Simulation summary

Calculations on an N dangling bond (backed by two Si) with O in place of the N near the interface of Si3N4 on the polar faces of GaN (2.7 Å into the amorphous Si3N4 from interface 1, the Ga face, (0001), of GaN against Si3N4) with HSE06 (remark: one site in one model; not checked against measurements) yield a ΔE_pass vs. O₂ and N₂ molecules, Fermi level at the GaN midgap (exothermic < 0) of -4.65 eV.
With r2SCAN on r2SCAN+rVV10 geometries, we obtain for a freestanding ZrO₂ membrane with (111) faces and 5 cation layers, derived from the polar oIII polymorph (Pca2_1) (polar axis [001], H₂O-covered surfaces (4 H₂O/46 Å² each)) (remark: not checked against measurements; some molecules are loosely bound and turn easily; sensitive to the arrangement of H) an E_vac(P+ face) − E_vac(P− face) of -1.24 eV.
With r2SCAN, we obtain for N on O's site next to Zr on Sc's site in cubic Sc2O3 (Ia-3) (charge -2, on the Sc site with 6 O at 2.08 to 2.16 Å) (remark: such values missed their lab check, which had only other elements) a Sc 2p initial-state CLS (binding-energy scale, perfect-crystal reference) of one atom at a distance of 4.4 Å from the defect centre of -0.77 eV.
Calculations on substitutional Sr on the Mg site (Sr_Mg) in MgO (magnesium oxide) (charge state q = 0) with r2SCAN + T-matrix (remark: not checked against measurements) yield a lowest frequency of resonant phonon scattering, identified from phase shifts, sharp or broad of 5.1 THz.
Calculations on a Zn atom (bonded to 5 O; 2.35 Å from the defect) at interstitial H (charge +1; as a hydroxyl; nearest metals Zn at 2.4 Å, Zn at 2.5 Å, Zn at 2.5 Å, In at 2.6 Å and Zn at 2.6 Å) in amorphous In-Zn-O with In:Zn = 1:2 with r2SCAN (remark: not checked against measurements; a learned potential made the glass; without the cell's charged background, about 0.2 eV higher per unit of positive charge; with the core hole its sign may differ) yield an initial-state Zn 1s binding energy relative to the average for zinc in the defect-free film of 0.20 eV and an initial-state Zn 1s core-level binding energy shift relative to the same atom in the defect-free structure of 0.18 eV.
With LAK on r2SCAN geometries, we obtain for an O atom (bonded to 2 In and 2 Zn; 2.96 Å from the defect) at an O vacancy holding two H (charge 0; as two H on metals; the missing O was bonded to 4 Zn; nearest metals Zn at 1.7 Å, Zn at 2.0 Å, Zn at 2.1 Å, Zn at 2.6 Å and In at 3.1 Å) in amorphous In-Zn-O with In:Zn = 1:5 (remark: such values missed their lab check; a learned potential made the glass) a C_Q (e²qQ/h) of ¹⁷O of 2.15 MHz.
With r2SCAN on HSE06 geometries, we obtain for a Hf–vacancy defect pair (Hf_Al–V_Al) in alpha-Al₂O₃ (charge -3, spin 1/2, about C1 symmetry, nucleus: Al with 6 O at 1.81 to 2.00 Å, 3.42 Å from the atom with the most spin) (remark: the sign means little, as η is near 1) a ²⁷Al nuclear quadrupole coupling constant (NQCC) of 3.23 MHz.
Calculations on Li on Al's site in zinc-blende AlAs (F-43m) with HSE06 (remark: may be too deep) yield an acceptor ionization energy (-/0) of 0.42 eV and a charge-state transition level (-/0) under the CBM of 1.67 eV.
Calculations on gaseous Mg(OEt) (name: ethoxomagnesium) with binary-encounter-Bethe (BEB) theory on G0W0 levels//ωB97X-D3(BJ) (remark: not checked against measurements) yield a total electron-impact ionization cross section at 50 eV of 11.1 Å², a total electron-impact ionization cross section at 70 eV of 11.4 Å², a total electron-impact ionization cross section at 100 eV of 10.9 Å², a total electron-impact ionization cross section at 200 eV of 8.45 Å², a total electron-impact ionization cross section at 500 eV of 4.89 Å² and a total electron-impact ionization cross section at 1000 eV of 2.95 Å².
With LAK with a full core hole on r2SCAN geometries, we obtain for an O atom (neighbours Ga at 1.84 Å (which has 4 O), Zn at 1.91 Å (4 O), In at 2.00 Å (5 O)) in a-InGaZnO₄ (low density, 4.75 g/cc) (quenched sample no. 7, free of defects, convolved with a 1 eV broadening function, energies calibrated on the observed peak of ZnO) (remark: not checked against measurements; a learned potential made the glass) a cross section at the 1st of 3 maxima in the O K-edge NEXAFS spectrum of 0.82 Mb, a cross section at the 2nd of 3 maxima in the O K-edge NEXAFS of 0.82 Mb and an O K-edge NEXAFS cross section at the 3rd of 3 maxima of 0.77 Mb.
With PBE0-D3(BJ) on r2SCAN+rVV10 geometries, we obtain for the reaction Si-O + CH3OH → Si-OCH3 + H-O of one molecule with one Si-O bond in B- and P-doped silica glass with B:P:Si = 3:2:14 (simulated as Si₂₈B₆P₄O₇₅) (minimum encountered when sampling such bonds) (remark: the same calculation in r2SCAN+rVV10 missed its lab check on reaction energies; the glass is a bond-switching model) a ΔE_rxn (vs. free molecule + empty glass, negative = favourable) of -0.64 eV.
Calculations on interstitial Cu in GaAlSb2 (P-4m2) (an ordered alloy) with r2SCAN+rVV10 with HSE06 band edges + a hydrogenic model with r2SCAN's band mass (remark: a lower state may be missing; spin-orbit coupling matters here, and is left out; not converged with the cell's size; less sure for a partly filled d or f shell) yield a charge-state transition level (0/+) referenced to the VBM of 1.08 eV and a donor ionization energy (0/+) of 0.01 eV.
With rev-vdW-DF2, we obtain for the reaction SiH4* → SiH3* + H* on Si-terminated CoSi2(111) precovered with 4.0 (Cp) per nm² (1.49 nm² cell) (remark: this method missed its lab check on clean surfaces' barriers; the layer has a lower arrangement that the search missed; the barrier may be too high, as the path starts above the reactants' lowest state; the saddle has no imaginary mode on a rigid slab; the layer rearranges into a higher form than its reference, and a lower one may exist; DFT didn't follow the whole path) a barrier height from the adsorbed reactant to the transition state of 0.55 eV and a transition-state energy relative to the gas-phase reactant of 0.28 eV.
With r2SCAN, we obtain for an O atom (bonded to 3 Ga; 3.92 Å from the defect) at an O vacancy (charge +2; the missing O was bonded to 3 Ga; nearest metals Ga at 2.3 Å, Ga at 2.3 Å, Ga at 2.9 Å, Ga at 3.0 Å and Zn at 3.3 Å) in amorphous Ga-Zn-O with Ga:Zn = 5:1 (remark: not checked against measurements; a learned potential made the glass; includes a lasting rearrangement of the glass; without the cell's charged background, about 0.2 eV higher per unit of positive charge; with the core hole its sign may differ) an initial-state O 1s binding energy relative to the average for oxygen in the defect-free film of -0.10 eV and an initial-state O 1s core-level binding energy shift relative to the same atom in the defect-free structure of 0.07 eV.
Calculations on the reaction Si2H6* → 2 SiH3* on Ru/Si-terminated CsCl-type RuSi(110) precovered with 2.1 tmm per nm² (0.97 nm² cell, tmm: trimethylenemethane) with optB88-vdW//rev-vdW-DF2 (remark: the same calculation in rev-vdW-DF2 missed its lab check on clean surfaces' barriers) yield a reverse E_a relative to isolated adsorbed products of 1.17 eV, a transition-state energy relative to the gas-phase reactant of -1.66 eV and a coverage-induced shift of the transition-state energy from its clean-surface value, both relative to the gas phase of 0.04 eV.
With r2SCAN, we obtain for a Ga atom (neighbours O at 1.81, 1.81, 1.91 and 2.00 Å; nearest metal In at 2.85 Å; 2.14 Å from the defect) at an O vacancy (charge +2; the missing O was bonded to 2 In and 1 Ga; nearest metals Ga at 2.1 Å, In at 2.4 Å, In at 2.4 Å, Zn at 2.9 Å and In at 3.5 Å) in amorphous In-Ga-Zn oxide (In:Ga:Zn = 10:1:1) (remark: not checked against measurements; a learned potential made the glass; without the cell's charged background, about 0.2 eV higher per unit of positive charge; with the core hole its sign may differ) an initial-state Ga 1s binding energy relative to the average for gallium in the defect-free film of 0.41 eV and an initial-state Ga 1s core-level binding energy shift relative to the same atom in the defect-free structure of 0.62 eV.
Calculations on a near-interface C dangling bond (three C–Si back bonds) in polar-face 4H-SiC/SiO₂ after S addition (1.0 Å deep in 4H-SiC, interface 2, C-face (0001̄) 4H-SiC/SiO₂) with r2SCAN (remark: one site in one model; the site was built around H, so may be tight; a lower structure may be missing; not checked against measurements) yield a S binding energy at fixed charge state q = 0 (free-atom reference, positive = bound) of 1.87 eV, a S binding energy at fixed charge state q = -1 (free-atom reference, positive = bound) of 2.01 eV, an energy gained on binding a free S atom with the Fermi level at the top of the 4H-SiC valence band of 2.15 eV, a binding energy with respect to free atomic sulfur for a mid-gap Fermi level in 4H-SiC (positive means favourable) of 1.94 eV and an energy released on binding a free S atom with the Fermi level at the bottom of the 4H-SiC conduction band of 2.01 eV.
Calculations on the step CH₃CH₂OH* → CH₃CH₂O* + H* on COD-precovered Ru(0001) (1.3 COD/nm²) (1.59 nm² cell, cod: 1,5-cyclooctadiene) with harmonic transition-state theory on optB88-vdW//rev-vdW-DF2 (remark: the same calculation in rev-vdW-DF2 missed its lab check on clean surfaces' barriers) yield a log10(k_f/s⁻¹) at 200 °C of 7.6, a log10(k_f/s⁻¹) at 300 °C of 8.4, a log10(k_f/s⁻¹) at 400 °C of 9.1 and a log10 of the reverse reaction rate per site in s⁻¹ at unit coverages and 300 °C of 2.3.
With r2SCAN-D4//ωB97X-D3(BJ), we obtain for the gas-phase dissociative electron attachment e⁻ + IrCp(vtms)(CO) → Ir(vtms)(CO)⁻ + Cp (vtms: vinyltrimethylsilane) (remark: not checked against measurements) a minimum energy thermochemically required for the reaction at 0 K of 1.96 eV.
With rev-vdW-DF2, we obtain for H transfer to the surface (SiHI₂* → SiI₂* + H*) on the Si-terminated Mo₃Si(110) slab with a preadsorbed N layer of 14.8 atoms nm⁻² (lateral cell area: 1.35 nm²) (remark: this method missed its lab check on clean surfaces' barriers; the surface itself rearranges; the layer rearranges into a lower form than its reference; the layer has a lower arrangement that the search missed; counts from the reactant's rearranged layer; the top may be too high, as its layer is in a higher form than the reactant's; may include a further rebuilding of the surface; the products may have a lower form, or attract) a reverse E_a relative to isolated adsorbed products of 0.13 eV.
With DD-RSH-CAM, we obtain for substitutional Ge on the Mg site (Ge_Mg) in cubic MgZn₇Se₈ (magnesium zinc selenide) (F4̄3m) (chemically ordered alloy) (remark: a further charge may be stable) a highest stable defect charge state of 2 e and a lowest stable charge state of 0.00 e.
With LAK ΔSCF on r2SCAN geometries, we obtain for a Zn atom (neighbours O at 1.92, 1.92 and 1.93 Å; H at 1.70 Å; nearest metal In at 2.97 Å; 1.7 Å from the defect) at interstitial H (charge -1; as H on metal; nearest metals Zn at 1.7 Å, In at 1.9 Å, In at 2.3 Å, In at 3.1 Å and In at 3.4 Å) in amorphous In-Zn oxide (In:Zn = 5:1) (remark: not checked against measurements; a learned potential made the glass; usually not the lowest form at this charge; without the cell's charged background, about 0.2 eV higher per unit of positive charge) a Zn 2p core-level shift (CLS) from the mean Zn binding energy in the pristine film of -0.32 eV.
Calculations on an O atom (bonded to 1 Ga and 2 Zn; 3.72 Å from the defect) at an O vacancy (charge +2; the missing O was bonded to 2 Ga and 1 Zn; nearest metals Zn at 2.1 Å, Ga at 2.1 Å, Ga at 2.5 Å, Ga at 3.1 Å and Ga at 3.7 Å) in amorphous Ga-Zn-O with Ga:Zn = 1:1 with LAK on r2SCAN geometries (remark: such values missed their lab check; a learned potential made the glass; includes a lasting rearrangement of the glass) yield a C_Q (e²qQ/h) of ¹⁷O of 4.98 MHz.
Calculations on a Cl atom (bonded to Hf, and to Ta of the surface) of intact adsorbed HfCl4 on amorphous Ta2O5 with 4.7 OH per nm² (coverage 0.79 per nm²) with PBEsol ΔSCF on r2SCAN+rVV10 geometries (remark: its lab check passed, but had no case like this; one small patch, and a learned potential made the glass; the surface is metastable, as it has a lower form) yield an E_B(Cl 2p3/2) (adsorbate-free surface E_vac = 0, calibrated to one experimental line) of 203.31 eV.